Q: What does r2SCAN give for Ga$_{4}$Co$_{5}$Ge (space group No. 123) (remark: doubtful)?
A: The Hill shear modulus is 69.53 GPa, the VRH Young's modulus is 185.1 GPa, the elastic stiffness c11 is 245.9 GPa, the elastic stiffness c12 is 151.2 GPa, the elastic stiffness c13 is 149.2 GPa and the elastic stiffness c33 is 252.9 GPa.

Q: What does WC give for TiRu2Ge (space group Fm-3m) (remark: doubtful)?
A: The DOS near E$_{F}$ (about ±0.2 eV) is 0.050 states/eV per atom.

Q: What does r2SCAN give for CuAuBa$_{2}$ (010) (space group No. 38) (6.8 Å film)?
A: The surface energy is 0.6 J m-2.

Task: estimate the N12 result for Al$_{3}$ZnSr$_{2}$ (space group No. 8).
Answer: DOS near E$_{F}$ (about ±0.4 eV) 0.462 states/eV per atom

Q: What does vdW-DF-C09 give for Ag$_{4}$ScY (space group No. 123)?
A: The DOS near E$_{F}$ (about ±0.4 eV) is 0.439 states/eV per atom.

Task: estimate the r2SCAN result for the (010) surface of CaMg3Zn (space group P21/m) (8.5 Å film).
Answer: ⟨d$_{NN}$⟩ 2.819 Å, film thickness (nucleus to nucleus) 6.332 Å and separation of the closest pair of atoms 2.724 Å

Q: What does PBEsol give for the (001) surface of V2MoGe6 (space group C222) (6.6 Å film)?
A: The WF is 4.3 eV.

Q: What does MS1 give for Mo$_{2}$WTaN$_{4}$ (space group No. 5)?
A: The DOS near E$_{F}$ (about ±0.4 eV) is 0.499 states/eV per atom.